First-principles data

We ran r²SCAN+rVV10 on a free-standing (111) film of 5 cation layers cut from non-polar orthorhombic (Pbcn) Hf0.5Zr0.5O2 (indexed on a 4.9 × 5.7 × 5.2 Å cell, Hf and Zr in alternate planes, with 4 H2O taken up on each face per 48 Å² cell) (remark: the same calculation in HSE06 missed its lab check; some molecules are loosely bound and turn easily; sensitive to the arrangement of H; the k-mesh can miss a band edge) and found that its ionisation energy (from the bulk band edge, face with the higher vacuum level) is 7.39 eV and its ionisation energy (from the bulk band edge, face with the lower vacuum level) is 6.64 eV.
We ran one-shot HSE06 on r²SCAN+rVV10 orbitals and geometries on an unsupported 4-cation-layer (111) slab cleaved from ferroelectric o-HfO2 (Pca21) (polar axis c, bare) (remark: this method missed its lab check; the k-mesh can miss a band edge) and found that its ionisation energy (from the bulk band edge, polarization's positive face) is 7.27 eV and its ionisation energy (from the bulk band edge, polarization's negative face) is 9.03 eV.